Simulation summary

Compound  Symmetry  Method  Remark  Result
Al$_3$MgPd$_3$  R$\bar{3}$m, #166  r²SCAN  metallic, and in good metals electrons carry most of the heat  bulk over shear modulus 2.59; longitudinal sound speed 5.55 km/s; transverse sound speed 2.80 km/s; mean sound speed 3.14 km/s; Debye temperature 371 K; minimum lattice thermal conductivity 0.97 W/(m K)
YPd7Ge2  I4/mmm  r²SCAN  -  volume 16.7 Å³ per atom